Simulation summary

amorphous Ga-Zn oxide (Ga:Zn = 5:1), O atom (bonded to 3 Ga at 1.83 to 1.89 Å) (the lower in coupling of 2 such), defect-free, quenched sample 6 | LAK on r2SCAN geometries (remark: such values missed their lab check; a learned potential made the glass) | quadrupole coupling C_Q of ¹⁷O: 5.36 MHz
zircon-type HfSiO₄, Mn at the Hf position (Mn_Hf), charge +2, spin 5/2, about Cs symmetry, nucleus: Si with 4 O at 1.60 to 1.64 Å, 3.51 Å from the atom with the most spin | DD-PBE0 on HSE06 geometries | net spin on the atom (in its Voronoi cell): -0.018 electrons
F on O's site in amorphous In-Zn oxide (In:Zn = 5:1), at an O site originally bonded to Zn at 1.87 Å, Zn at 1.91 Å, In at 2.03 Å | HISS (remark: a learned potential made the glass; not checked against measurements; one site in one model) | Fermi level, counted upwards from the conduction band minimum, at which the ion takes two electrons and parts into a neutral O vacancy and a distant ion (charge +1): 0.66 eV
pristine RuAl(110), ordered monolayer of the phosphonic acid C6H6F9O3P (R-PO(OH)2 → RPO3H* + ½ H2, R = 1H,1H,2H,2H-perfluorohexyl), packing density 2.28 molecules/nm², 2 per supercell | optB88-vdW on rev-vdW-DF2 geometries (remark: not checked against measurements; r2SCAN+rVV10's magnetism here may be an artefact) | reaction energy per molecule (from the uncoated surface and the gas, negative if favourable): -2.65 eV
interstitial H near the Al₂SiO₅/GaN(0001) interface, in the GaN layer, 3.9 Å from its Ga-polar (0001) boundary with Al₂SiO₅ (interface 1), +1 state bonded to 1 N, -1 state to 3 Ga | r²SCAN (remark: one site in one model; shallow levels aren't counted; its depth differs with its charge) | stable charge with the Fermi level at the VBM of GaN: 1 e | stable charge with the Fermi level at the CBM of GaN: -1 e
diffusion of the Si vacancy along the coincidence interface of tetragonal MoSi2(110) with bcc Ta(110), coincidence lattice with 3:7 surface cells, θ = 24.7°, ε(Ta) = 1.4%, -3.1% | r²SCAN (remark: this method missed its lab check; an idealized interface) | segregation energy from the same defect in bulk MoSi2 (negative if bound): -0.20 eV
m-HfO₂, Sn–Li complex (Sn_Hf–Liᵢ), charge 0, spin 1/2, about C1 symmetry, nucleus: O with 1 Li at 2.07 Å, 3 Hf at 2.17 to 2.20 Å and 1 Sn at 2.45 Å, 2.45 Å from the atom with the most spin | PBEsol on HSE06 geometries (remark: this charge is never the stable one) | isotropic ¹⁷O hyperfine coupling a: -76.0 MHz | axial ¹⁷O hyperfine coupling b (A∥ = a + 2b): -10.5 MHz | quadrupole coupling eQVzz/h of ¹⁷O: 0.66 MHz | net spin on the atom (in its Voronoi cell): 0.084 electrons
W substituting for Al at the coincidence interface of Al₃Sc(111) with N-terminated WC-type TaN(0001), 1 solute per 0.87 nm², 1:4 surface unit cell match, twist angle 0°, TaN strain -1.6% and -1.6% | PBEsol (remark: the same calculation in r2SCAN missed its lab check; an idealized interface, with no sites tried inside the TaN; a lower, rearranged form isn't counted; the conductor would break within itself first; the fracture surfaces are metastable) | Rice-Wang change in the work of separation per solute atom (negative if embrittling) (solute on the Al3Sc fracture surface): 0.35 eV
antipolar orthorhombic (Pbca) HfO2 with Ba on 6.25% of the cation sites and Nb on 12.5% of the cation sites, stress-free, one quasi-random Hf26Nb4Ba2O64 cell | r2SCAN+rVV10 | volume per cation site: 33.57 Å³
amorphous Al2O3 on β-Ga2O3(-201), O atom (bonded to 4 Ga at 1.93 to 2.07 Å; 4.6 Å from the defect's centre; 1.6 Å into the β-Ga2O3 from the interface) at an O vacancy (charge +2; 6.0 Å into the β-Ga2O3 from the interface) in a stack | r2SCAN ΔSCF on HSE06 geometries (remark: atoms' shifts narrowly missed their lab check; one small model of the interface; the glass has partly ordered) | core-level O 1s binding-energy shift (relative to the same atom without the defect): 1.04 eV
Sc/V co-substituted Pca2₁ HfO₂ (Sc on 9.38% of cation sites, V on 9.38% of cation sites), zero external stress, one Hf₂₆Sc₃V₃O₆₄ SQS supercell, one domain, index 1 for the long axis and 3 for the polar axis, pointing along P relative to fluorite | r²SCAN (remark: not checked against measurements; uncertain, as one strain is very soft) | piezoelectric constant d31: -5.4 pm/V | piezoelectric constant d32: -0.6 pm/V | piezoelectric constant d15: -10.7 pm/V | piezoelectric constant d24: 1.4 pm/V
bare Al(111) facet, reaction SiH3* → SiH2* + H* (further dissociation; following SiH4 → SiH3* + H*; the grafted Si is bonded to one Al of the surface), lateral cell area of 1.10 nm² | r2SCAN+rVV10 (remark: not checked against measurements) | activation barrier: 0.34 eV
amorphous indium gallium zinc oxide with an atomic ratio of In:Ga:Zn = 2:3:1, O atom (bonded to 1 In and 3 Ga at 1.92 to 2.43 Å), defect-free quenched configuration #6 | r2SCAN with semicore states (remark: such values missed their lab check; a learned potential made the glass) | quadrupole coupling C_Q of ¹⁷O: 2.67 MHz
amorphous ternary oxide containing gallium and zinc in a mole ratio of 1 to 1, O atom (bonded to 1 Ga and 2 Zn; 3.03 Å from the defect) at an O vacancy holding one H (charge -1; as H on metal; the missing O was bonded to 2 Ga and 1 Zn; nearest metals Ga at 1.9 Å, Zn at 2.1 Å, Ga at 2.6 Å, Zn at 3.0 Å and Zn at 3.1 Å) | r²SCAN (remark: not checked against measurements; a learned potential made the glass; metals trap two of the electrons; without the cell's charged background, about 0.2 eV higher per unit of positive charge; with the core hole its sign may differ) | initial-state O 1s binding-energy shift (relative to its element's mean in the defect-free film): -0.80 eV | initial-state O 1s binding-energy shift (relative to the same atom without the defect): -0.06 eV
clean In₀.₅Ga₀.₅As(110) surface, C atom (bonded to 2 H, C and S) of intact adsorbed EtSH, θ = 0.69 nm⁻² | HSE06 ΔSCF on r2SCAN+rVV10 geometries (remark: its lab check passed, but had no case like this; the alloy is an ordered stand-in) | core-level C 1s binding energy (from the vacuum level of the adsorbate-free surface, calibrated to one measured line): 290.57 eV
Cu diffusion along the Σ11 (113)[11̄0] symmetric tilt grain boundary in fcc Rh | r²SCAN (remark: this method missed its lab check) | activation energy including any defect formation (along [1-10]): 2.42 eV | activation energy including any defect formation (along [33-2]): 3.09 eV | activation energy in the easiest direction minus the bulk's: -1.02 eV | activation energy in the easiest direction minus the bulk's, plus the segregation energy: -1.15 eV
CaO:Zn (rock salt, 4 Zn_Ca in 16 f.u.), single quasirandom supercell with P1 symmetry at zero stress, pseudocubic axes a, b, c from shortest to longest | r2SCAN+rVV10 (remark: this method missed its lab check; functionals give different space groups; its force constants are noisier than usual) | soft-mode frequency along a: 71 cm-1 | soft-mode frequency along b: 59 cm-1 | soft-mode frequency along c: 59 cm-1 | soft-mode share of the ionic permittivity along a: 0.25 | soft-mode share of the ionic permittivity along b: 0.19 | soft-mode share of the ionic permittivity along c: 0.16
α-AlF₃(011̄2) at the hexacoordinated surface site, reaction Al(NMe2)* + F* + Ga(NMe2)3(g) → Al(NMe2)2* + GaF(NMe2)2(g) at a top Al atom (originally bonded to 6 F), A = 1.92 nm² per surface cell | rev-vdW-DF2//r2SCAN+rVV10 (remark: not checked against measurements; a state may be metastable) | reaction energy of the ligand's uptake: 0.64 eV
α-cristobalite SiO₂(101) slab with single (Q3) silanols at a coverage of 4.9 nm⁻², F atom (in a molecule with no bond to the surface; bonded to I; F-I 1.83 Å) of intact adsorbed IF5, θ = 0.61 nm⁻² | PBEsol ΔSCF on r2SCAN+rVV10 geometries (remark: not checked against measurements; less sure, as electrons probably drifted into a level that the hole pulls down) | core-level F 1s binding-energy shift (relative to F bonded to I in gaseous IF5, 1.83 Å from its heavy neighbour): -1.26 eV
surface reaction NH₂NH_ads → NH₂_ads + NH_ads over Ni(111) | optB88-vdW//rev-vdW-DF2 (remark: the same calculation in rev-vdW-DF2 missed its lab check) | activation barrier from the adsorbed reactant: 0.61 eV
NbSi₂ in P6₂22, hexagonal, H interstitial (Hᵢ), ground-state configuration, H adjacent to 2 Si and 2 Nb, H₂ gas as the H reservoir | RPBE on rescaled r2SCAN geometries (remark: not checked against measurements) | solution energy (without zero-point energy): 0.89 eV | solution energy (with zero-point energy from r2SCAN): 0.96 eV
reaction TiCpCl3* → Ti(cyclo[CCHCHCHCH])Cl3* + H* on Al-terminated γ-TiAl(110) precovered with 17.5 Al per nm², lateral cell area: 1.37 nm² | harmonic transition-state theory on rev-vdW-DF2 (remark: this method missed its lab check on clean surfaces' barriers; an adsorbed state may be short-lived; the barrier may be too low, as DFT didn't follow the whole path; the saddle is mainly another motion than the bond's breaking; may be too fast, as any rise to the separated fragments isn't counted) | log10 of the forward rate constant in s⁻¹ (200 °C): 0.4 | log10 of the forward rate constant in s⁻¹ (300 °C): 2.5 | log10 of the forward rate constant in s⁻¹ (400 °C): 4.0
WC in P-6m2, Sn migration by the interstitial mechanism | r²SCAN | Bader charge of Sn (at the transition state): 0.45 e | magnetic moment of Sn (at the transition state): 0 μB | relaxation volume (at the transition state): 26.1 Å³ | shortest Sn-C distance (at the transition state): 2.01 Å | shortest Sn-W distance (at the transition state): 2.38 Å
Ge(110), with one H on each top Ge atom, after adsorbing 2.2 HCl per nm², 1.36 nm² cell | r2SCAN+rVV10 (remark: a rebuilt layer, which a real surface needn't reach) | mean Bader charge (added H bonded to 1 Ge): -0.31 e | mean H-Ge bond length (added H bonded to 1 Ge): 1.533 Å
reaction Ir(MeCp)(cod)* + O* → Ir(MeCp)* + cyclo[CH(O)CH2CH2CHCHCH2CH2CH]* on Ir(100), cod: 1,5-cyclooctadiene | r2SCAN+rVV10//rev-vdW-DF2 (remark: the same calculation in rev-vdW-DF2 missed its lab check; the path may rise further; only an estimate, as no saddle converged; further bonds break past the saddle) | activation barrier from the separately adsorbed reactants: 2.49 eV
initially bare α-Al2O3(1-102), after adsorbing 8.2 HBr per nm², 1.22 nm² cell | r2SCAN+rVV10 (remark: a rebuilt layer, which a real surface needn't reach) | mean Bader charge before the modification (surface Al bonded to 1 Br of the added atoms): 2.58 e | mean Bader charge after the modification (surface Al bonded to 1 Br of the added atoms): 2.57 e | mean length of the intact back bonds to O before the modification (surface Al bonded to 1 Br of the added atoms): 1.869 Å | mean length of the intact back bonds to O after the modification (surface Al bonded to 1 Br of the added atoms): 1.930 Å
MoC in P6̄m2, hexagonal, Pd diffusion by exchange with a vacancy, substituting for Mo, as a complex with a vacant Mo site | r²SCAN (remark: not checked against measurements; activation energies built on it missed their lab check) | migration barrier (within the (001) plane): 3.16 eV | upper bound on the migration barrier (in all three dimensions): 3.52 eV | top of the highest hop in which the guest moves (above the lowest guest-vacancy pair): 2.92 eV
amorphous Ga-Zn oxide (Ga:Zn = 1:2), Ga atom (with a share of the trapped electrons; neighbours O at 1.90, 1.91 and 1.93 Å; nearest metal Zn at 2.60 Å; 5.35 Å from the defect) at interstitial H (charge -1; as a hydroxyl; nearest metals Zn at 2.5 Å, Zn at 2.6 Å, Ga at 2.7 Å, Zn at 2.7 Å and Ga at 2.7 Å) | LAK on r2SCAN geometries (remark: such values missed their lab check; a learned potential made the glass; metals trap two of the electrons, and in HSE06 such forms are almost never as stable as charge +1; includes a lasting rearrangement of the glass; the sign means little, as η is near 1) | quadrupole coupling C_Q of ⁷¹Ga: -21.9 MHz | field-gradient asymmetry η: 0.93
Mo₂C in Pbcn, orthorhombic, Mn diffusion by exchange with a vacancy, Mo-site substitution plus Mo vacancy, a < c < b cell convention | optB86b-vdW on r2SCAN geometries (remark: not checked against measurements) | solute-vacancy binding energy (positive if they attract): 0.19 eV
amorphous In-Ga-Zn oxide (In:Ga:Zn = 1:3:2), O atom (bonded to 1 In, 1 Ga and 2 Zn; 3.01 Å from the defect) at an O vacancy (charge 0; the missing O was bonded to 2 In and 1 Ga; nearest metals In at 1.3 Å, In at 1.8 Å, Ga at 2.9 Å, Zn at 3.3 Å and Zn at 3.5 Å) | r²SCAN (remark: not checked against measurements; a learned potential made the glass; with the core hole its sign may differ) | initial-state O 1s binding-energy shift (relative to its element's mean in the defect-free film): 0.17 eV | initial-state O 1s binding-energy shift (relative to the same atom without the defect): -0.08 eV
all-amorphous HfO₂-on-InGa₃Zn₂O₈ stack, Hf atom (bonded to 6 O at 2.04 to 2.24 Å; 3.4 Å from the defect's centre; at the interface) at an O vacancy with added N (charge +3; spin moment 2 μB; 0.1 Å into the amorphous HfO2 from the interface) in a stack | PBEsol ΔSCF on HSE06 geometries (remark: atoms' shifts narrowly missed their lab check; one small model of the interface; the mean of any spin-split line; includes a wider rearrangement of the stack; atoms move off their sites; the frozen core made Hf's shifts 21% too large in test molecules) | core-level Hf 4f binding-energy shift (relative to the same atom without the defect): 0.72 eV
Re in P6₃/mmc, hexagonal, unsupported (0001) film with a thickness of 4.02 nm, made, number of atomic layers: 18, T: 300 K, transport axis: [112̄0] | PBEsol + non-self-consistent spin-orbit coupling on rescaled r2SCAN geometries (remark: not checked against measurements; a lower magnetic state may have been missed) | ballistic conductance per width (Fermi level shifted by -0.2 eV): 60.1 G₀/nm | ballistic conductance per width (Fermi level shifted by -0.1 eV): 53.6 G₀/nm | ballistic conductance per width (Fermi level shifted by +0.1 eV): 46.7 G₀/nm | ballistic conductance per width (Fermi level shifted by +0.2 eV): 46.2 G₀/nm